Calculated properties

* amorphous InGaZnO4 with 6.9 OH per nm², Hf atom (in C4H12HfN2; bonded to 2 N, and to 3 O of the surface) of the adsorbed product of the step O-H* + O-Hf(NMe2)3* → (O)2Hf(NMe2)2* + HNMe2 (earlier: Hf(NMe2)4 binds at O-H and loses NMe2 as HNMe2), coverage 0.86 per nm²: r2SCAN+rVV10 (remark: one small patch, and a learned potential made the glass; the surface is metastable, as it has a lower form; the product may have lower forms) smallest bond length d(Hf–N) 2.02 Å, largest bond length d(Hf–N) 2.75 Å, minimum Hf–O bond distance to the substrate 1.95 Å, maximum bond length r_max(Hf–O_surf) 2.03 Å, height above the topmost non-hydrogen atom of the adsorbate-free surface -0.6 Å